Calculated properties

a Ge dangling bond (backed by two Ge and one O) near the interface of Al2O3 on Ge(001), 0.3 Å into the Ge from interface 2, the lower (001) face of Ge against Al2O3, total charge +1, reaction: among the atoms of Ge-H + H in a bond of the channel, a step that breaks Ge-H, Ge-H, Ge-H and O-Al and forms Ge-H, Ge-Ge and O-H by HSE06 hybrid DFT (remark: one path at one site in one model; a more direct path may be much lower; not checked against measurements) -> saddle-point energy measured from the separated neutral dangling bond, H2 in vacuum and a hole at the valence band maximum of germanium 0.99 eV
a Ge dangling bond (backed by two Ge and one O) near the interface of GeO2 on Ge(001), 0.9 Å into the Ge from interface 1, total charge +1, reaction: Ge-H + H on an anion → bare Ge + H2 by HISS (remark: one path at one site in one model; not checked against measurements) -> saddle-point energy measured from the separated neutral dangling bond, H2 in vacuum and a hole at the valence band maximum of germanium 0.23 eV, energy of the final configuration relative to an isolated uncharged dangling bond, H2 in vacuum and a hole at the valence-band maximum of germanium 0.07 eV
Si dangling bond (backed by two O and one Ge) near the interface of SiO2 on Ge(001), 1.1 Å into the amorphous SiO2 from interface 2, total charge +1, reaction: Si-H + H in a bond of the channel → bare Si + H2 by r2SCAN meta-GGA (remark: one path at one site in one model; the bonds that change differ from those named; more than one step, with one saddle converged; the same calculation in HSE06 missed its lab check) -> saddle-point energy measured from the separated neutral dangling bond, H2 in vacuum and a hole at the valence band maximum of germanium 1.21 eV
Ge DB backed by three Ge atoms near the Ge(001)/HfO2 interface, 0.7 Å into the Ge from interface 2, the lower (001) face of Ge against HfO2, total charge +1, reaction: Ge-H + H on an anion → bare Ge + H2 by HSE06 hybrid DFT (remark: one path at one site in one model; the H2 is bound to the site; a doubtful saddle; no saddle lies above both ends; not checked against measurements) -> saddle-point energy measured from the separated neutral dangling bond, H2 in vacuum and a hole at the valence band maximum of germanium 0.24 eV